1. ScCuSiTe4 (I-4): LDA hole effective mass (harmonic mean over directions) 1.331 m_e
2. HgCaBr2 (R-3m): r2SCAN hole effective mass (harmonic mean over directions) 1.715 m_e